crystal; space group; method; average volume per atom [Å³ per atom]
Sc4Ba3O9; R-3c, rhombohedral; r²SCAN; 14